{"formula": "monoclinic (P21/c) Hf0.5Zr0.5O2 with Ca on 3.12% of the cation sites and compensating vacancies on 1.56% of the O sites", "case": "clamped to the polar phase's (001) plane at 0% biaxial strain, in its own lowest orientation, one quasi-random Zr16Hf15CaO63 cell", "xc": "HSE06 on r²SCAN+rVV10 geometries", "remark": "not checked against measurements", "relative energy (polar Pca2_1 film = 0) [meV per formula unit]": -48.9}
{"formula": "polar orthorhombic HfO2 (space group 29) with cation-site Ba at 3.12% and compensating O vacancies on 1.56% of the O sublattice", "case": "epitaxially strained to the (001) plane of the polar phase at -3% biaxial strain, in its own lowest-energy orientation, single Hf31BaO63 SQS", "xc": "HSE06 on r²SCAN+rVV10 geometries", "remark": "not checked against measurements", "relative energy (polar Pca2_1 film = 0) [meV per formula unit]": -72.0}
{"formula": "monoclinic (P21/c) HfO2", "case": "clamped to the polar phase's (111) plane at +3% biaxial strain, in its own lowest orientation", "xc": "HSE06 on r²SCAN+rVV10 geometries", "remark": "not checked against measurements", "relative energy (polar Pca2_1 film = 0) [meV per formula unit]": -43.6}
{"formula": "tetragonal (P42/nmc) Hf0.5Zr0.5O2:Y with Y at a cation-site fraction of 6.25% and compensating V_O at an O-site fraction of 1.56%", "case": "epitaxially strained to the (111) plane of the polar phase at +2% biaxial strain, in its own lowest-energy orientation, single Hf15Zr15Y2O63 SQS", "xc": "r²SCAN+rVV10", "remark": "this method missed its lab check; the tetragonal cell is distorted, and is tetragonal only on average", "relative energy (polar Pca2_1 film = 0) [meV per formula unit]": 6.0}
{"formula": "tetragonal (P42/nmc) ZrO2", "case": "clamped to the polar phase's (001) plane at -1% biaxial strain, in its own lowest orientation", "xc": "HSE06 on r²SCAN+rVV10 geometries", "remark": "the same calculation in r2SCAN+rVV10 missed its lab check", "relative energy (polar Pca2_1 film = 0) [meV per formula unit]": 30.8}
{"formula": "Hf0.5Zr0.5O2:Ce (Pca2₁, Ce on 6.25% of cation sites)", "case": "epitaxially strained to the (111) plane of the polar phase at +3% biaxial strain, in its own lowest-energy orientation, single Hf15Zr15Ce2O64 SQS", "xc": "r2SCAN", "remark": "not checked against measurements", "relative energy (polar Pca2_1 film = 0) [meV per formula unit]": 0.0}
{"formula": "polar orthorhombic (Pca21) ZrO2 with Y on 6.25% of the cation sites and Ta on 6.25% of the cation sites", "case": "clamped to the polar phase's (001) plane at +2% biaxial strain, in its own lowest orientation, one quasi-random Zr28Y2Ta2O64 cell", "xc": "PBEsol", "remark": "not checked against measurements", "relative energy (polar Pca2_1 film = 0) [meV per formula unit]": -10.1}
{"formula": "polar orthorhombic ZrO2 (space group 29) with cation-site Sc at 6.25% and compensating O vacancies on 1.56% of the O sublattice", "case": "epitaxially strained to the (001) plane of the polar phase at -2% biaxial strain, in its own lowest-energy orientation, single Zr30Sc2O63 SQS", "xc": "LDA", "remark": "not checked against measurements", "relative energy (polar Pca2_1 film = 0) [meV per formula unit]": -25.9}
{"formula": "polar orthorhombic (Pca21) HfO2 with Ce on 6.25% of the cation sites", "case": "clamped to the polar phase's (001) plane at +2% biaxial strain, in its own lowest orientation, one quasi-random Hf30Ce2O64 cell", "xc": "r2SCAN", "remark": "not checked against measurements", "relative energy (polar Pca2_1 film = 0) [meV per formula unit]": -13.2}
{"formula": "polar orthorhombic HfO2 (space group 29) with cation-site Sr at 3.12% and compensating O vacancies on 1.56% of the O sublattice", "case": "epitaxially strained to the (111) plane of the polar phase at 0% biaxial strain, in its own lowest-energy orientation, single Hf31SrO63 SQS", "xc": "r2SCAN", "remark": "not checked against measurements", "relative energy (polar Pca2_1 film = 0) [meV per formula unit]": 0.0}
{"formula": "tetragonal (P42/nmc) ZrO2:Gd with Gd at a cation-site fraction of 6.25% and compensating V_O at an O-site fraction of 1.56%", "case": "epitaxially strained to the (111) plane of the polar phase at -2% biaxial strain, in its own lowest-energy orientation, single Zr30Gd2O63 SQS", "xc": "HSE06 on r²SCAN+rVV10 geometries", "remark": "the same calculation in r2SCAN+rVV10 missed its lab check; the polar phase is strongly distorted", "relative energy (polar Pca2_1 film = 0) [meV per formula unit]": -6.2}
{"formula": "polar orthorhombic (Pca21) ZrO2 with Al on 6.25% of the cation sites and compensating vacancies on 1.56% of the O sites", "case": "clamped to the polar phase's (001) plane at -2% biaxial strain, in its own lowest orientation, one quasi-random Zr30Al2O63 cell", "xc": "HSE06 on r²SCAN+rVV10 geometries", "remark": "not checked against measurements", "relative energy (polar Pca2_1 film = 0) [meV per formula unit]": -17.0}
{"formula": "antipolar orthorhombic (Pbca) Hf0.5Zr0.5O2 with Mg on 3.12% of the cation sites and compensating vacancies on 1.56% of the O sites", "case": "clamped to the polar phase's (111) plane at 0% biaxial strain, in its own lowest orientation, one quasi-random Zr16Hf15MgO63 cell", "xc": "PBEsol", "remark": "not checked against measurements", "relative energy (polar Pca2_1 film = 0) [meV per formula unit]": -9.7}
{"formula": "polar orthorhombic ZrO2 (space group 29) with cation-site Ba at 3.12% and compensating O vacancies on 1.56% of the O sublattice", "case": "epitaxially strained to the (001) plane of the polar phase at +3% biaxial strain, in its own lowest-energy orientation, single Zr31BaO63 SQS", "xc": "PBEsol", "remark": "not checked against measurements", "relative energy (polar Pca2_1 film = 0) [meV per formula unit]": -23.5}
{"formula": "antipolar orthorhombic (Pbca) ZrO2 with Sr on 3.12% of the cation sites and compensating vacancies on 1.56% of the O sites", "case": "clamped to the polar phase's (001) plane at -1% biaxial strain, in its own lowest orientation, one quasi-random Zr31SrO63 cell", "xc": "LDA", "remark": "not checked against measurements", "relative energy (polar Pca2_1 film = 0) [meV per formula unit]": -16.3}
{"formula": "Ti-doped antipolar orthorhombic Pbca ZrO2 with 6.25% of the cation sites occupied by Ti", "case": "epitaxially strained to the (001) plane of the polar phase at +1% biaxial strain, in its own lowest-energy orientation, single Zr30Ti2O64 SQS", "xc": "LDA", "remark": "not checked against measurements", "relative energy (polar Pca2_1 film = 0) [meV per formula unit]": -13.2}
{"formula": "Hf0.5Zr0.5O2 with the monoclinic P21/c structure and 6.25% cationic substitution by Ti", "case": "epitaxially strained to the (001) plane of the polar phase at -2% biaxial strain, in its own lowest-energy orientation, single Hf15Zr15Ti2O64 SQS", "xc": "r2SCAN", "remark": "not checked against measurements", "relative energy (polar Pca2_1 film = 0) [meV per formula unit]": -50.6}
{"formula": "Hf0.5Zr0.5O2:Al (6.25 cat%) in the monoclinic P21/c phase with compensating V_O on 1.56% of sites", "case": "epitaxially strained to the (001) plane of the polar phase at +2% biaxial strain, in its own lowest-energy orientation, single Hf15Zr15Al2O63 SQS", "xc": "r²SCAN+rVV10", "remark": "not checked against measurements", "relative energy (polar Pca2_1 film = 0) [meV per formula unit]": -63.1}
{"formula": "tetragonal (P42/nmc) HfO2:Ca with Ca at a cation-site fraction of 3.12% and compensating V_O at an O-site fraction of 1.56%", "case": "epitaxially strained to the (111) plane of the polar phase at 0% biaxial strain, in its own lowest-energy orientation, single Hf31CaO63 SQS", "xc": "r2SCAN", "remark": "the same calculation in r2SCAN+rVV10 missed its lab check; the tetragonal cell is distorted, and is tetragonal only on average", "relative energy (polar Pca2_1 film = 0) [meV per formula unit]": 54.0}
{"formula": "tetragonal (P42/nmc) Hf0.5Zr0.5O2:La with La at a cation-site fraction of 6.25% and compensating V_O at an O-site fraction of 1.56%", "case": "epitaxially strained to the (111) plane of the polar phase at -2% biaxial strain, in its own lowest-energy orientation, single Hf15Zr15La2O63 SQS", "xc": "r²SCAN+rVV10", "remark": "this method missed its lab check; the tetragonal cell is distorted, and is tetragonal only on average", "relative energy (polar Pca2_1 film = 0) [meV per formula unit]": -11.2}
{"formula": "Si:HfO2 in the non-polar Pbcn phase, 6.25% Si on cation sites", "case": "epitaxially strained to the (001) plane of the polar phase at -2% biaxial strain, in its own lowest-energy orientation, single Hf30Si2O64 SQS", "xc": "PBEsol", "remark": "not checked against measurements", "relative energy (polar Pca2_1 film = 0) [meV per formula unit]": -6.6}
{"formula": "ZrO2, tetragonal, S.G. P42/nmc, 6.25% of cation sites occupied by Ce", "case": "epitaxially strained to the (001) plane of the polar phase at -3% biaxial strain, in its own lowest-energy orientation, single Zr30Ce2O64 SQS", "xc": "r2SCAN", "remark": "the same calculation in r2SCAN+rVV10 missed its lab check", "relative energy (polar Pca2_1 film = 0) [meV per formula unit]": -17.1}
{"formula": "antipolar orthorhombic Pbca ZrO2 with an yttrium cation fraction of 6.25% and a compensating oxygen-vacancy concentration of 1.56% of O sites", "case": "epitaxially strained to the (001) plane of the polar phase at +3% biaxial strain, in its own lowest-energy orientation, single Zr30Y2O63 SQS", "xc": "LDA", "remark": "not checked against measurements", "relative energy (polar Pca2_1 film = 0) [meV per formula unit]": -27.4}
{"formula": "Pca2₁ HfO2 with an uncompensated oxygen-vacancy concentration of 1.56% of the O sublattice", "case": "constrained to polar-phase (001) (ε_biaxial = +2%), own most stable orientation, Hf32O63 per cell", "xc": "HSE06 on r²SCAN+rVV10 geometries", "remark": "not checked against measurements", "relative energy (polar Pca2_1 film = 0) [meV per formula unit]": -9.0}
{"formula": "Ti-doped antipolar orthorhombic Pbca HfO2 with 6.25% of the cation sites occupied by Ti", "case": "epitaxially strained to the (111) plane of the polar phase at -1% biaxial strain, in its own lowest-energy orientation, single Hf30Ti2O64 SQS", "xc": "LDA", "remark": "not checked against measurements", "relative energy (polar Pca2_1 film = 0) [meV per formula unit]": -21.2}
{"formula": "polar orthorhombic ZrO2 (space group 29) with cation-site Mg at 3.12% and compensating O vacancies on 1.56% of the O sublattice", "case": "epitaxially strained to the (001) plane of the polar phase at 0% biaxial strain, in its own lowest-energy orientation, single Zr31MgO63 SQS", "xc": "LDA", "remark": "not checked against measurements", "relative energy (polar Pca2_1 film = 0) [meV per formula unit]": 0.0}
{"formula": "antipolar orthorhombic (Pbca) HfO2 with uncompensated vacancies on 3.12% of the O sites", "case": "clamped to the polar phase's (001) plane at 0% biaxial strain, in its own lowest orientation, Hf32O62 cell", "xc": "PBEsol", "remark": "not checked against measurements", "relative energy (polar Pca2_1 film = 0) [meV per formula unit]": -17.8}